DFT results

r²SCAN+rVV10 gives the reaction [C2H3O2]* + Mo(NtBu)2(NMe2)2 → NMe2* + [C2H3O2]Mo(NtBu)2(NMe2)* (Mo(NtBu)2(NMe2)2 = bis(tert-butylimido)bis(dimethylamido)molybdenum) at a full inhibitor layer of acetic acid (bound by AcOH → C2H3O2* + ½ H2; 5.6 per nm²) on bare TiN(100) (1.78 nm² cell) (remark: not checked against measurements; from a constrained structure, not a true saddle) a transition-state level, with the zero of energy at the separated reactants of 3.30 eV.

r²SCAN on r²SCAN+rVV10 geometries gives the reaction Si-O + H2O → Si-OH + H-O of one molecule with one Si-O bond in amorphous Si4O5N2 network (averaged over 3 representative bonds) (remark: barely checked against measurements; a learned potential made the glass; probably about 0.2 eV too low, to judge by coupled cluster on molecules; at some sites the attacked bond doesn't fully break; at some sites a higher saddle may lie on the way) a barrier height ΔE‡ relative to the infinitely separated molecule and glass of 1.81 eV and an E_a (from the molecule's lowest state next to the bond) of 1.99 eV.

r²SCAN on r²SCAN+rVV10 geometries gives the reaction Si-CH3 + NH3 → Si-NH2 + CH4 of one molecule with one Si-CH3 bond in methylated silica glass (SiCOH) with three Si atoms for every two methyl groups (simulation cell Si27C18O45H54) (for one representative 1.84 Å Si–C bond, attacked Si coordinated by 3 O and 1 C, leaving C by 3 H and 1 Si, at 109°, 111° and 113° to the breaking bond) (remark: barely checked against measurements; the glass is a bond-switching model; probably about 0.2 eV too low, to judge by coupled cluster on molecules) a barrier height ΔE‡ relative to the infinitely separated molecule and glass of 2.45 eV and an E_a (from the molecule's lowest state next to the bond) of 2.56 eV.

optB88-vdW//r²SCAN+rVV10 predicts that the reaction MoCl5 → MoCl4* + Cl* at a full inhibitor layer of HCOOH (bound by HCOOH + OH* → CHO2* + H2O; 4.5 per nm²), less one molecule per cell, on a-Al2O3 (7.2 OH/nm²) (1.11 nm² surface unit cell) (remark: not checked against measurements; from a constrained structure, not a true saddle; one patch of a glass that a learned potential made; the slab has a lower form) has a transition-state level, with the zero of energy at the separated reactants of 0.28 eV, an activation energy from the adsorbed state of 1.84 eV and a transition-state energy difference between the inhibited and uninhibited surfaces (inhibited − uninhibited, each at its best site) of 1.86 eV.

r²SCAN on r²SCAN+rVV10 geometries gives the reaction Si-C + H2O → Si-OH + H-C of one molecule with one Si-C bond in amorphous Si42C10O64 cell representing H-free SiOC with 9 at.% C (at a 1.89 Å scissile bond chosen as representative, where the attacked silicon has 2 O and 2 C ligands and the leaving carbon binds 4 Si, its other bonds at 84°, 103° and 112° to this one) (remark: barely checked against measurements; the glass is a bond-switching model; probably about 0.2 eV too low, to judge by coupled cluster on molecules) a barrier height ΔE‡ relative to the infinitely separated molecule and glass of 2.63 eV and an E_a (from the molecule's lowest state next to the bond) of 2.40 eV.

r²SCAN on r²SCAN+rVV10 geometries predicts that the reaction Si-Si + HF → Si-F + H-Si of one molecule with one Si-Si bond in hydrogenated amorphous SiC with 42 atomic percent hydrogen (simulated as Si40C44H60) (attack on one representative Si center with 1 H, 2 C and 1 Si neighbors, breaking its 2.21 Å bond to Si with 3 C and 1 Si neighbors at 88°, 100° and 115° to that bond) (remark: barely checked against measurements; the glass is a bond-switching model; other bonds change too; probably about 0.2 eV too low, to judge by coupled cluster on molecules; the attacked bond doesn't fully break) has a barrier height ΔE‡ relative to the infinitely separated molecule and glass of 1.72 eV and an E_a (from the molecule's lowest state next to the bond) of 2.00 eV.

rev-vdW-DF2//r²SCAN+rVV10 predicts that the reaction Ru(tmm)(CO)3 → Ru(tmm)(CO)2* + CO (Ru(tmm)(CO)3 = tricarbonyl(trimethylenemethane)ruthenium) at a full inhibitor layer of acetic acid (bound by AcOH + OH* → C2H3O2* + H2O; 3.8 per nm²) on disordered RuO2 on Ru(0001) with an OH density of 3.8 nm⁻² (ruthenium native-oxide model) (1.57 nm² surface unit cell) (remark: not checked against measurements; from a constrained structure, not a true saddle; its electronic state is in doubt; one patch of a glass that a learned potential made; the true top may be higher) has a transition-state level, with the zero of energy at the separated reactants of 1.15 eV, an activation energy from the adsorbed state of 1.88 eV and a transition-state energy difference between the inhibited and uninhibited surfaces (inhibited − uninhibited, each at its best site) of 0.56 eV.

ωB97M-V//r²SCAN+rVV10 gives the reaction O-[C3H9Si]* + Ir(acac)3 → O-Ir(acac)2* + [C3H9Si]acac (Ir(acac)3 = tris(acetylacetonato)iridium) at a full inhibitor layer of (dimethylamino)trimethylsilane (bound by SiMe3(NMe2) + H* → SiC3H9* + C2H7N; 0.7 per nm²) on SiOCH, modeled as methylated amorphous SiO2 with 2.8 Si-CH3 and 1.4 OH per nm² (1.45 nm² surface unit cell) (remark: not checked against measurements; from a constrained structure, not a true saddle; one patch of a glass that a learned potential made; the slab may have a lower form) a transition-state level, with the zero of energy at the separated reactants of 2.82 eV.

optB88-vdW//r²SCAN+rVV10 predicts that the reaction N-H* + Ru(PhEt)(Et-chd) → N-Ru(Et-chd)(PhEt·H)* (Ru(PhEt)(Et-chd) = (1-ethyl-1,4-cyclohexadiene)(ethylbenzene)ruthenium) on non-crystalline Si3N4 with 4.3 surface NH2 and 4.3 surface NH per square nanometer (1.16 nm² surface unit cell) (remark: r2SCAN+rVV10 missed its lab check on barriers; a lower path may exist; crowded by its periodic images; its edge-sharing tetrahedra may be unusually reactive; one patch of a glass that a learned potential made; the reference surface relaxed to a lower form; the slab has a lower form) has a transition-state level, with the zero of energy at the separated reactants of 0.72 eV.

rev-vdW-DF2//r²SCAN+rVV10 gives the reaction Hf(OtBu)4 → Hf(OtBu)3* + OtBu* (with further changes of bonds; Hf(OtBu)4 = tetrakis(tert-butoxo)hafnium) on Cu2O(100) with 5.6 bridging OH/nm² (model of native copper oxide) (1.43 nm² surface unit cell) (remark: r2SCAN+rVV10 missed its lab check on barriers; crowded by its periodic images) a transition-state level, with the zero of energy at the separated reactants of -0.19 eV.

r²SCAN+rVV10 gives the reaction Ru(tmm)(CO)3 → C7H5O3Ru* + H* (by C-H scission; Ru(tmm)(CO)3 = tricarbonyl(trimethylenemethane)ruthenium) at a full inhibitor layer of acetylacetone (enol) (bound by Hacac → C5H7O2* + ½ H2; 2.7 per nm²) on bare W(110) (1.48 nm² cell) (remark: not checked against measurements; the top may be a constrained point on the way into the layer) a transition-state level, with the zero of energy at the separated reactants of 2.21 eV and a transition-state energy difference between the inhibited and uninhibited surfaces (inhibited − uninhibited, each at its best site) of 7.99 eV.

PBE0-D3(BJ) on r²SCAN+rVV10 geometries gives the reaction Hf-N + NH3 → Hf-NH2 + H-N of one molecule with one Hf-N bond in amorphous Hf2Si2O5N2 network (at one 2.01 Å bond picked for a low transition state and for a low product, with the attacked Hf bonded to 4 O and 2 N, and the leaving N to 2 Si and 1 Hf at angles of 121° and 138° to the bond) (remark: barely checked against measurements; a learned potential made the glass; other bonds change too; probably about 0.2 eV too low, to judge by coupled cluster on molecules; the search is unsure in glasses with a metal; the attacked bond doesn't fully break; a higher saddle may lie on the way) a barrier height ΔE‡ relative to the infinitely separated molecule and glass of -0.28 eV.

rev-vdW-DF2//r²SCAN+rVV10 predicts that the reaction O-H* + Ru(tmm)(CO)3 → O-Ru(CO)3(tmm·H)* (Ru(tmm)(CO)3 = tricarbonyl(trimethylenemethane)ruthenium) at a full inhibitor layer of (dimethylamino)trimethylsilane (bound by SiMe3(NMe2) + H* → SiC3H9* + C2H7N; 3.0 per nm²), less one molecule per cell, on hydroxylated monoclinic ZrO2(-111), with 4.5 bridging OH per nm² (1.33 nm² cell) (remark: not checked against measurements) has a transition-state level, with the zero of energy at the separated reactants of 0.71 eV, an activation energy from the adsorbed state of 1.38 eV, a transition-state energy difference between the inhibited and uninhibited surfaces (inhibited − uninhibited, each at its best site) of 0.32 eV and a ΔE, separated reactants → adsorbed products of 0.27 eV.

PBE0-D3(BJ) on r²SCAN+rVV10 geometries predicts that the reaction Si-O + H2O → Si-OH + H-O of one molecule with one Si-O bond in borosilicate glass (BSG) with 4 B atoms per 15 Si atoms (Si30B8O72 cell) (lowest among the bonds of this kind examined) (remark: barely checked against measurements; the glass is a bond-switching model; probably about 0.2 eV too low, to judge by coupled cluster on molecules) has a barrier height ΔE‡ relative to the infinitely separated molecule and glass of 0.46 eV.

rev-vdW-DF2//r²SCAN+rVV10 gives the reaction Hf(NEtMe)4 → Hf(NEtMe)3* + NEtMe* (Hf(NEtMe)4 = tetrakis(ethylmethylamido)hafnium) at a full inhibitor layer of ethanol (bound by EtOH → C2H5O* + ½ H2; 5.7 per nm²) on bare Ru(0001) (1.57 nm² cell) (remark: not checked against measurements; an unconfirmed saddle; the inhibitors move aside, over an unknown barrier) a transition-state level, with the zero of energy at the separated reactants of 2.00 eV, an activation energy from the adsorbed state of 2.60 eV and a transition-state energy difference between the inhibited and uninhibited surfaces (inhibited − uninhibited, each at its best site) of 4.31 eV.

r²SCAN+rVV10 gives the reaction [C4H10N]* + MoO2Cl2 → Cl* + [C4H10N]MoO2Cl* at a full inhibitor layer of butylamine (bound by BuNH2 → C4H10N* + ½ H2; 5.9 per nm²) on bare Mo(110) (1.54 nm² cell) (remark: not checked against measurements; the top may be a constrained point on the way into the layer) a transition-state level, with the zero of energy at the separated reactants of 1.39 eV.

rev-vdW-DF2 on r²SCAN+rVV10 geometries gives the reaction In-O + H2O → In-OH + H-O of one molecule with one In-O bond in amorphous InGaZnO4 (at one 2.13 Å bond picked for a low transition state, with the attacked In bonded to 5 O, and the leaving O to 1 Ga and 2 In at angles of 94° and 120° to the bond) (remark: barely checked against measurements; a learned potential made the glass; probably about 0.2 eV too low, to judge by coupled cluster on molecules; the search is unsure in glasses with a metal; the attacked bond doesn't fully break) a barrier height ΔE‡ relative to the infinitely separated molecule and glass of 0.33 eV.

rev-vdW-DF2 on r²SCAN+rVV10 geometries gives the reaction B-C + H2 → B-H + H-C of one molecule with one B-C bond in SiBCN (amorphous, 8 at% H, model formula Si28B24N54C8H10) (attack on B bonded to 1 N and 2 C, at one 1.64 Å bond chosen for a low-energy TS, the leaving C linked to 2 B and 2 Si with angles of 91°, 117° and 121° to that bond) (remark: barely checked against measurements; the glass is a bond-switching model; other bonds change too; this glass's gap and easiest reactions may be those of defects; probably about 0.2 eV too low, to judge by coupled cluster on molecules) a barrier height ΔE‡ relative to the infinitely separated molecule and glass of 0.65 eV and an E_a (from the molecule's lowest state next to the bond) of 0.84 eV.

rev-vdW-DF2//r²SCAN+rVV10 gives the reaction O-H* + Ru(tmm)(CO)3 → O-Ru(CO)3(tmm·H)* (Ru(tmm)(CO)3 = tricarbonyl(trimethylenemethane)ruthenium) at a full inhibitor layer of acetylacetone (enol) (bound by Hacac + OH* → C5H7O2* + H2O; 3.1 per nm²) on a-Ta2O5 (4.7 OH/nm²) (1.27 nm² surface unit cell) (remark: not checked against measurements; one patch of a glass that a learned potential made; the slab has a lower form) a transition-state level, with the zero of energy at the separated reactants of 1.30 eV, an activation energy from the adsorbed state of 1.92 eV, a transition-state energy difference between the inhibited and uninhibited surfaces (inhibited − uninhibited, each at its best site) of 0.96 eV and a ΔE, separated reactants → adsorbed products of 0.26 eV.

rev-vdW-DF2//r²SCAN+rVV10 predicts that the reaction Hf(NMe2)4 → C8H23HfN4* + H* (by C-H scission; Hf(NMe2)4 = tetrakis(dimethylamido)hafnium) at a full inhibitor layer of butyl(dimethylamino)dimethylsilane (bound by SiMe2(nBu)(NMe2) → SiC8H20N* + ½ H2; 1.3 per nm²), less one molecule per cell, on clean Cu(111) surface (1.48 nm² surface unit cell) (remark: not checked against measurements) has a transition-state level, with the zero of energy at the separated reactants of -0.23 eV and an activation energy from the adsorbed state of 0.84 eV.

rev-vdW-DF2 on r²SCAN+rVV10 geometries predicts that the reaction Si-O + NH3 → Si-NH2 + H-O of one molecule with one Si-O bond in SiOCN (amorphous, 11 at% H, model formula Si40O40N18C10H14) (lowest among the bonds of this kind examined) (remark: barely checked against measurements; the glass is a bond-switching model; probably about 0.2 eV too low, to judge by coupled cluster on molecules) has a barrier height ΔE‡ relative to the infinitely separated molecule and glass of 0.17 eV.

HSE06-D3(BJ)//r²SCAN+rVV10 predicts that the reaction O-H* + HfCl4 → O-HfCl3* + HCl (first ligand exchange) on hydroxylated monoclinic HfO2(-111) with 2.3×10¹⁴ cm⁻² terminal and 2.3×10¹⁴ cm⁻² bridging OH groups (surface cell area 1.31 nm²) (remark: r2SCAN+rVV10 missed its lab check on barriers; a lower path may exist) has a ΔE‡ measured from the infinitely separated reactants of -2.12 eV and a reverse activation barrier with an intermediate as starting state of 1.20 eV.

r²SCAN on r²SCAN+rVV10 geometries predicts that the reaction Si-N + H2O → Si-OH + H-N of one molecule with one Si-N bond in amorphous SiCN:H with a hydrogen content of 21 at.% (simulation cell Si46N32C26H28) (for one representative 1.79 Å Si–N bond, attacked Si coordinated by 4 N, leaving N by 3 Si, at 115° and 124° to the breaking bond) (remark: barely checked against measurements; the glass is a bond-switching model; this glass's gap and easiest reactions may be those of defects; probably about 0.2 eV too low, to judge by coupled cluster on molecules) has a barrier height ΔE‡ relative to the infinitely separated molecule and glass of 2.07 eV.

optB88-vdW//r²SCAN+rVV10 gives the reaction O-H* + MoO2Cl2 → O-MoO2Cl* + HCl at a full inhibitor layer of butylphosphonic acid (bound by BuPO3H2 + OH* → PC4H10O3* + H2O; 3.4 per nm²), less one molecule per cell, on Mo native oxide, modeled as a-MoO3 with 4.1 OH/nm² (1.46 nm² surface unit cell) (remark: not checked against measurements; from a constrained structure, not a true saddle; one patch of a glass that a learned potential made; the products lie above the transition state; the reference layer relaxed to a lower form) a transition-state level, with the zero of energy at the separated reactants of -0.21 eV and a transition-state energy difference between the inhibited and uninhibited surfaces (inhibited − uninhibited, each at its best site) of -0.20 eV.